Formula	Case	Functional	Remark	C_Q (e²qQ/h) of ²H [MHz]	Electric field gradient asymmetry parameter
amorphous indium gallium zinc oxide with an atomic ratio of In:Ga:Zn = 2:1:3	H atom (neighbours Ga at 1.55 Å (which has 3 O), Zn at 1.89 Å (4 O); nearest O at 2.47 and 2.64 Å) at interstitial H (charge -1; as H on metal; nearest metals Ga at 1.6 Å, Zn at 1.9 Å, Zn at 3.1 Å, In at 3.2 Å and In at 3.3 Å)	LAK on r2SCAN geometries	such values missed their lab check, which had only other elements; a learned potential made the glass; usually not the lowest form at this charge; includes a lasting rearrangement of the glass	0.097	0.07